When a 3-atom Mo cluster on α-cristobalite SiO2(101) with 4.9 single silanols per nm² (lowest form found, unreacted with the surface) is calculated with PBEsol (remark: the same calculation in r2SCAN+rVV10 missed its lab check; may include a change of the surface itself; rests on an intact structure that is metastable against reacting with the surface; the flat form isn't level), the energy to detach one atom as an isolated adatom is 3.49 eV.
We ran rev-vdW-DF2 on Ag_5 on Si(100)-(2×1) fully terminated by H at one H per dimer atom (putative global minimum, unreacted with the surface) (remark: the same calculation in r2SCAN+rVV10 missed its lab check; rests on an intact structure that is metastable against reacting with the surface) and found that its energy to detach one atom as an isolated adatom is 0.70 eV.